ZrSi3C2Ge2 (space group No. 6)
functional: LAK
near-Fermi-level density of states (DOS, window half-width ≈ 0.2 eV): 0.062 states/eV per atom

LiPbH3 (space group No. 221)
functional: DFT-LDA
near-Fermi-level density of states (DOS, window half-width ≈ 0.2 eV): 0.156 states/eV per atom
shear modulus (VRH average): 21.55 GPa
Hill Young's modulus EH: 56.73 GPa
elastic stiffness c11: 64.55 GPa
elastic stiffness c12: 44.98 GPa
elastic stiffness c44: 36.27 GPa

Ru2Pt (space group P-3m1), on the lattice of Ru2Co
functional: DFT (PBE)
near-Fermi-level density of states (DOS, window half-width ≈ 0.2 eV): 0.915 states/eV per atom
average vF: 5.679 10⁵ m/s
unscreened plasma energy averaged over polarisation directions: 8.563 eV
in-plane Drude plasma frequency: 9.419 eV
ρ0λ averaged over transport directions: 4.444 10⁻¹⁶ Ω m²
resistivity–mean free path product in the basal plane: 3.627 10⁻¹⁶ Ω m²

CdSnS2 (space group No. 99), external pressure of 2 GPa
functional: SCAN
remark: doubtful
near-Fermi-level density of states (DOS, window half-width ≈ 0.2 eV): 0.140 states/eV per atom

FePd (space group R-3m), at 1.5 GPa
functional: DFT-LDA
near-Fermi-level density of states (DOS, window half-width ≈ 0.2 eV): 0.848 states/eV per atom
average vF: 3.916 10⁵ m/s
spin polarization near EF: -62.83 %
highest spin moment of any atom: 2.800 μ_B
observed: FePd (CuAuI type, P4/mmm) at ambient pressure: ordered moment = 2.85 μB (for Fe)

WTiSe4 (space group No. 187)
functional: GFN1-xTB (tight binding)
near-Fermi-level density of states (DOS, window half-width ≈ 0.2 eV): 0.316 states/eV per atom

Ti2Ru3RhAl2 (space group P4/mmm), +2% biaxial strain in the (001) plane, other dimensions held
functional: r2SCAN meta-GGA
near-Fermi-level density of states (DOS, window half-width ≈ 0.2 eV): 0.335 states/eV per atom
mean biaxial stress (tension positive): 9.667 GPa

beta-divanadium nitride, +1% uniaxial deformation along [11-20]
functional: optB88-vdW
near-Fermi-level density of states (DOS, window half-width ≈ 0.2 eV): 0.564 states/eV per atom

Hf2V (space group No. 164), under biaxial strain of +2% in the (0001) plane, other dimensions fixed
functional: r2SCAN meta-GGA
near-Fermi-level density of states (DOS, window half-width ≈ 0.2 eV): 0.902 states/eV per atom

TaNbW2 (space group F-43m), at 3 GPa
functional: WC
near-Fermi-level density of states (DOS, window half-width ≈ 0.2 eV): 0.635 states/eV per atom
average vF: 7.387 10⁵ m/s

copper (Cu) (space group No. 225)
functional: WC
near-Fermi-level density of states (DOS, window half-width ≈ 0.2 eV): 0.299 states/eV per atom
average vF: 10.89 10⁵ m/s

HfOTe (space group No. 156)
functional: DFT (PBEsol)
near-Fermi-level density of states (DOS, window half-width ≈ 0.2 eV): 0.275 states/eV per atom
average vF: 3.276 10⁵ m/s

PdNiSi2 (space group No. 31), -0.5% (100) biaxial strain
functional: DFT (PBE)
near-Fermi-level density of states (DOS, window half-width ≈ 0.2 eV): 0.260 states/eV per atom
strain energy Es: 0.376 meV/atom
mean biaxial stress (tension positive): -0.836 GPa

CrTiCN (space group No. 160), at the lattice parameters of VTiCN
functional: SCAN
near-Fermi-level density of states (DOS, window half-width ≈ 0.2 eV): 0.369 states/eV per atom
average vF: 3.697 10⁵ m/s
spin polarization near EF: 50.60 %
highest spin moment of any atom: 2.423 μ_B

Pd3NiGe2Si2 (space group No. 6), +2% (001) biaxial strain
functional: TPSS
near-Fermi-level density of states (DOS, window half-width ≈ 0.2 eV): 0.259 states/eV per atom
strain energy Es: 7.248 meV/atom
mean biaxial stress (tension positive): 3.863 GPa

CaCo2Ge2 (space group I4/mmm)
functional: DFT (PBEsol)
near-Fermi-level density of states (DOS, window half-width ≈ 0.2 eV): 0.451 states/eV per atom
unscreened plasma energy averaged over polarisation directions: 3.756 eV
in-plane Drude plasma frequency: 3.311 eV
unscreened plasma frequency along c: 4.516 eV
ρ0λ averaged over transport directions: 16.77 10⁻¹⁶ Ω m²
resistivity–mean free path product in the basal plane: 19.32 10⁻¹⁶ Ω m²

SnSi5C2 (space group Cm), +3% biaxial strain in the (001) plane, other dimensions held
functional: r2SCAN meta-GGA
near-Fermi-level density of states (DOS, window half-width ≈ 0.2 eV): 0.041 states/eV per atom
mean biaxial stress (tension positive): 7.754 GPa

ordered Ta0.5Nb0.5N (space group No. 187)
functional: DFT (PBE)
near-Fermi-level density of states (DOS, window half-width ≈ 0.2 eV): 0.069 states/eV per atom
shear modulus (VRH average): 232.3 GPa
Hill Young's modulus EH: 563.6 GPa
elastic stiffness c11: 610.5 GPa
elastic stiffness c12: 200.7 GPa
elastic stiffness c13: 133.4 GPa

Pb5C4Ge (space group No. 160), external pressure of 1 GPa
functional: DFT (PBEsol)
near-Fermi-level density of states (DOS, window half-width ≈ 0.2 eV): 0.192 states/eV per atom

Ti2CN (space group No. 166)
functional: optB88-vdW
near-Fermi-level density of states (DOS, window half-width ≈ 0.2 eV): 0.343 states/eV per atom
average vF: 5.802 10⁵ m/s

beta-brass (CuZn) (space group No. 221), under biaxial strain of -3.6% in the (110) plane, other dimensions fixed
functional: revTPSS
near-Fermi-level density of states (DOS, window half-width ≈ 0.2 eV): 0.234 states/eV per atom
average vF: 13.17 10⁵ m/s

Ti2Ag (space group No. 139)
functional: r2SCAN meta-GGA
near-Fermi-level density of states (DOS, window half-width ≈ 0.2 eV): 0.587 states/eV per atom
average vF: 3.820 10⁵ m/s

tetragonal molybdenum disilicide, under biaxial strain of +2% in the (110) plane, other dimensions fixed
functional: DFT (PBE)
near-Fermi-level density of states (DOS, window half-width ≈ 0.2 eV): 0.097 states/eV per atom
strain energy Es: 17.22 meV/atom
mean biaxial stress (tension positive): 9.791 GPa

CoAl2 (space group No. 139)
functional: DFT-LDA
near-Fermi-level density of states (DOS, window half-width ≈ 0.2 eV): 0.443 states/eV per atom
average vF: 3.502 10⁵ m/s